{"formula": "Fe1 Ga2 Te4", "sg": "P-42m, No. 111", "case": "-2.4% uniaxial strain along [001]", "xc": "PET-OMat-S (machine-learned potential)", "remark": "not the ground state", "frequency of the lowest Γ-point optical mode (negative values denote imaginary frequencies) [cm^-1]": 51.17}
{"formula": "Ag1 Pt1 W1", "sg": "P4/nmm, No. 129", "xc": "PET-OMat-S (machine-learned potential)", "frequency of the lowest Γ-point optical mode (negative values denote imaginary frequencies) [cm^-1]": 38.16}